Computed values

## HfSnO4 (space group Cmmm), (1 0 0) face, 6.8 Å film
DFT-r2SCAN results
specific surface energy: 1.04 J m-2

## TiO2 (space group P6222), (10-11) face, 7.8 Å film
DFT-PBEsol results
specific surface energy: 0.28 J m-2
measured: TiO2 (rutile, P42/mnm): mean surface energy 2.2 J/m² (anhydrous surface)

## La2GaAl2As (space group Imm2), (0 1 0) face, 6.5 Å film
DFT-PBEsol results
specific surface energy: 1.06 J m-2

## PdNiAgIn2 (space group P3m1), (11-20) face, 6.5 Å film
SevenNet-0 (machine-learned potential) results
specific surface energy: 0.79 J m-2